First-principles data

Task: estimate the HSE06 hybrid DFT result for an O vacancy in amorphous In-Ga-Zn oxide (In:Ga:Zn = 2:1:1) (Fermi level at the conduction band minimum, against ½O2) (remark: a learned potential made the glass; not checked against measurements).
Answer: σ over samples of min E_f + Em (long-range), charge +2 0.26 eV

Task: estimate the r2SCAN meta-GGA result for hydrogen interstitial defect in a-In-Ga-O, In/Ga = 1/1 (Fermi level at the conduction band minimum, against ½H2) (remark: a learned potential made the glass; the activation energy is too high, to judge by measurements).
Answer: σ over samples of min E_f + Em (long-range), charge +1 0.09 eV

Task: estimate the HSE06 (relaxed in HSE06) result for oxygen vacancy in amorphous indium–gallium–zinc oxide (In:Ga:Zn atomic ratio 4:1:1) (Fermi level at the conduction band minimum, against ½O2) (remark: a learned potential made the glass; not checked against measurements).
Answer: σ over samples of min E_f + Em (long-range), charge +2 0.31 eV

Q: What does HSE06 (relaxed in HSE06) give for oxygen vacancy in amorphous In–Ga–O (In:Ga = 2:1) (Fermi level at the conduction band minimum, against ½O2) (remark: a learned potential made the glass; not checked against measurements)?
A: The σ over samples of min E_f + Em (long-range), charge +2 is 0.32 eV.

Task: estimate the DD-PBE0 result for hydrogen interstitial defect in a-Ga-Zn-O, Ga/Zn = 5/1 (Fermi level at the conduction band minimum, against ½H2) (remark: a learned potential made the glass; the activation energy is too high, to judge by measurements).
Answer: σ over samples of min E_f + Em (long-range), charge +1 0.13 eV

Task: estimate the HISS result for hydrogen interstitial defect in a-Ga-Zn-O, Ga/Zn = 2/1 (Fermi level at the conduction band minimum, against ½H2) (remark: a learned potential made the glass; the activation energy is too high, to judge by measurements).
Answer: σ over samples of min E_f + Em (long-range), charge +1 0.21 eV

Q: What does DD-PBE0 give for interstitial H in loosely packed, low-density amorphous InGaZnO4 (5.53 g/cm³) (Fermi level at the conduction band minimum, against ½H2) (remark: a learned potential made the glass; the activation energy is too high, to judge by measurements)?
A: The σ over samples of min E_f + Em (long-range), charge +1 is 0.10 eV.

Q: What does r2SCAN meta-GGA give for a-In-Ga-Zn-O (In:Ga:Zn = 2:1:3) containing an H_i defect (Fermi level at the conduction band minimum, against ½H2) (remark: a learned potential made the glass; the activation energy is too high, to judge by measurements)?
A: The σ over samples of min E_f + Em (long-range), charge +1 is 0.10 eV.

Q: What does r2SCAN meta-GGA give for hydrogen interstitial defect in a-In-Zn-O, In/Zn = 5/1 (Fermi level at the conduction band minimum, against ½H2) (remark: a learned potential made the glass; the activation energy is too high, to judge by measurements)?
A: The σ over samples of min E_f + Em (long-range), charge +1 is 0.10 eV.

Task: estimate the r2SCAN meta-GGA result for oxygen vacancy in amorphous indium–gallium–zinc oxide (In:Ga:Zn atomic ratio 1:3:2) (Fermi level at the conduction band minimum, against ½O2) (remark: a learned potential made the glass; not checked against measurements).
Answer: σ over samples of min E_f + Em (long-range), charge +2 0.15 eV